Computed values

## pristine Cu(100), ordered monolayer of the carboxylic acid C12H24O2 (R-COOH → RCOO* + ½ H2, R = undecyl)
rev-vdW-DF2 results
remark: this kind of calculation missed its lab check
packing density with the lowest energy per molecule (out of 3.94, 4.51 and 5.26): 4.51 molecules/nm²

## adsorbate-free monoclinic HfO2(001) surface, ordered monolayer of the carboxylic acid C19H38O2 (R-COOH → RCOO* + H*, R = octadecyl, H* on a surface anion)
rev-vdW-DF2 results
remark: this kind of calculation missed its lab check; at one density or more, includes a rearrangement of the surface
packing density with the lowest energy per molecule (out of 2.53 and 3.79): 2.53 molecules/nm²